Calculated properties

- LaAgSeI₂ (R3̄m): r²SCAN+rVV10 formation energy from the elements -1.33 eV atom⁻¹
- FrCs₃Cl₄ (Pm3̄m): r²SCAN+rVV10 formation energy from the elements -2.28 eV atom⁻¹
- Cu₂ZrCl₆ (C2/m): r²SCAN formation energy from the elements -1.44 eV atom⁻¹
- K₂ZrAs₂Se₆ (P3̄): r²SCAN+rVV10 formation energy from the elements -0.96 eV atom⁻¹
- NaGaO₂ (R3̄m): r²SCAN formation energy from the elements -2.04 eV atom⁻¹
- TlRe₃Se₅ (P1̄): r²SCAN+rVV10 formation energy from the elements -0.41 eV atom⁻¹
- BaWSiN4 (I-4): HSE06 formation energy from the elements -0.87 eV atom⁻¹
- Lu₂Mg₃Sn₃ (P4/mmm): r²SCAN formation energy from the elements -0.34 eV atom⁻¹
- Ba3Sr2Cl9 (P21/m), no spin: r²SCAN+rVV10 formation energy from the elements -2.84 eV atom⁻¹
- SrGe₆ (Cmcm): r²SCAN formation energy from the elements -0.13 eV atom⁻¹
- C4S6 (P-1): r²SCAN+D4 formation energy from the elements 0.27 eV atom⁻¹
- Cu₃ZnS₈ (R3̄): r²SCAN+rVV10 formation energy from the elements -0.28 eV atom⁻¹